With r2SCAN, we obtain for Ag2CuTeS4 [I-4] a reflectance at a wavelength of 450 nm of 34 %, a reflectance at a wavelength of 550 nm of 40 %, a reflectance at a wavelength of 633 nm of 43 % and a reflectance at a wavelength of 650 nm of 42 %.

With r2SCAN, we obtain for PuSeS [P21/c] an electric field gradient Vzz at Se of 34.8 ×10²¹ V/m², an EFG asymmetry parameter η at the Se site of 0.34, an electric field gradient Vzz at S of -2.68 ×10²¹ V/m², an EFG asymmetry parameter η at the S site of 0.36, a S quadrupolar coupling magnitude of 4.50 MHz and a highest zero-field quadrupole resonance frequency of the S nuclei of 2.30 MHz.

With r²SCAN+rVV10, we obtain for C12H14Cl2O5S [P-1] a ⟨V_Bader⟩(C) of 8.9 Å³, a ⟨V_Bader⟩(H) of 5.2 Å³, a ⟨V_Bader⟩(O) of 16.4 Å³, a ⟨V_Bader⟩(S) of 17.4 Å³ and a ⟨V_Bader⟩(Cl) of 29.6 Å³.

Calculations on C18H12CuS12 [P-1] with r²SCAN+rVV10 yield a net spin moment of 0.00 μ_B/atom.

Calculations on Gd2O2(SO4) [C2/c] with r²SCAN shifted to the HSE06 gap yield a direct absorption edge (α = 1 μm⁻¹) of 7.05 eV, a calculated blueshift of the absorption onset from the bandgap of 0.11 eV, a direct absorption edge (α = 10 μm⁻¹) of 7.12 eV, a direct contribution to the absorption coefficient at 589 nm of 0.00 per μm and a photovoltaic efficiency limit of a 0.5 μm film from direct optical transitions of 0.0 %.

Calculations on Ba2In2Ge [C2/m] with r2SCAN yield a ΔEf of -0.60 eV per atom.

With r2SCAN, we obtain for Cu7In3 [P-1] a real part of the dielectric function at 633 nm of -11 and an optical dielectric constant (imaginary part, 633 nm) of 26.

With r2SCAN, we obtain for Sc6Mn2Zn [Immm] a Mn–Mn nearest-neighbor distance of 2.47 angstrom, a first-neighbor distance r(Sc–Mn) of 2.66 angstrom and a first-neighbor distance r(Sc–Zn) of 2.88 angstrom.

Calculations on TiNb2AlB8 [P6/mmm] with r2SCAN yield a ΔEf of -0.67 eV per atom.

Calculations on KMgCoCl6 [P312] with r²SCAN+U+rVV10 yield a volume per atom of 25.0 Å³/atom.

Calculations on Mg8In3Ga2 [Cmmm] with r2SCAN yield a ⟨V_Bader⟩(Mg) of 8.6 Å³, a ⟨V_Bader⟩(In) of 43.7 Å³ and a ⟨V_Bader⟩(Ga) of 51.2 Å³.

Calculations on ordered Sn0.5Ge0.5F3 [C2/c] with r2SCAN yield a conduction-band effective mass at 5° from the a axis of 0.84 m0, an electron effective mass at 5° from the normal to the ab plane of 0.96 m0 and an electron effective mass along b of 0.97 m0.

With r2SCAN, we obtain for TbRh4B4 [P4_2/nmc] an imaginary part of the interband dielectric function at 0.5 eV of 50, an imaginary part of the interband dielectric function at 0.75 eV of 40, an imaginary part of the interband dielectric function at 1 eV of 25, an imaginary part of the interband dielectric function at 1.25 eV of 28, an imaginary part of the interband dielectric function at 1.5 eV of 27 and an imaginary part of the interband dielectric function at 2 eV of 19.

Calculations on KNd2NbO6 [C2/m] with r2SCAN yield a shear modulus G of 52.9 GPa, a tensile modulus of 136 GPa, a Poisson's ratio (μ) of 0.29, a volumetric mass density of 5.66 g/cm3, a bulk modulus of 108 GPa and a universal anisotropic index of 0.42.

Calculations on Mg3CuAu2 [Cmmm] with r2SCAN yield a small-sphere absorption in water over the 400–700 nm range of 9.5 μm²/μm³ and a small-sphere absorption in water over the 700–1350 nm range of 2.2 μm²/μm³.

Calculations on ScSAt [Pmmn] with HSE06 yield a calculated smallest direct band-gap energy Eg,dir of 2.23 eV, a calculated electronic band gap Eg with SOC included of 1.59 eV and a calculated Eg^dir (with SOC) of 1.70 eV.